DFT results

[optPBE-vdW] Ti₄CuZn [P4/mmm], (110) surface plane, 8.2 Å thick film: density of states within about 0.2 eV of the Fermi energy = 1.582 states/eV per atom
[MACE-MPA-0 (machine-learned potential)] MgHf₂Ni₉ [C2/m], Co dopant on a Ni site (site 2 of 3), 1-in-27 replacement: substitution energy = 0.24 eV
[DFT-r2SCAN] TiMo3C2N2 [P3m1], neutral Ti-on-Mo antisite (site 1 of 3), 32-atom cell: density of states within about 0.4 eV of the Fermi energy = 0.340 states/eV per atom, spin polarization P close to the Fermi level = -7.12 %, net spin magnetization integrated over the cell = 3.728 μ_B, maximum local spin moment = 0.496 μ_B
[MS0] Co₂NiCu₃ [P3m1] (remark: doubtful: it includes the strain energy of another functional's geometry): formation enthalpy = 0.01 eV per atom
[DFT-PBEsol] famatinite Cu3SbS4 [I-42m], Bi substituting for Sb, 1 in 4: density of states within about 0.4 eV of the Fermi energy = 0.406 states/eV per atom
[DFT-r2SCAN] NbRhNi₄ [F4̄3m], Pd dopant on a Rh site, 1-in-4 replacement: substitution energy = -0.14 eV
[HISS] Sb₄Se₃Te₃ [Immm], (010) surface plane, 12.1 Å thick film: calculated band gap = 0.00 eV [measured: bulk Sb2Se1.5Te1.5 (alloy): optical gap 0.09 eV (optical properties)]
[DFT-PBEsol] MnFe₄B₂P [Fmmm], Te dopant on a P site, 1-in-4 replacement: density of states within about 0.4 eV of the Fermi energy = 0.882 states/eV per atom, spin polarization P close to the Fermi level = -21.54 %, net spin magnetization integrated over the cell = 30.49 μ_B, maximum local spin moment = 1.965 μ_B
[DFT-PBEsol] Fe₆CoNi₅Pt₂ [Amm2]: magnetic moment = 1.55 Bohr magnetons per atom
[HSE03+SOC] Cs₂PbZn₂S₄ [C2/m], (010) surface plane, 6.1 Å thick film: conduction band minimum below the vacuum level = 1.29 eV
[HSE12] Ti2Sn [P63/mmc], Pd substituting for Sn, 16.7% Pd: density of states within about 0.4 eV of the Fermi energy = 0.544 states/eV per atom
[Hartree-Fock] InMnGaF₆ [P312], neutral H at an interstitial site, cell size N_atoms = 27 (remark: doubtful): calculated widest DOS gap near the Fermi level E_F = 5.816 eV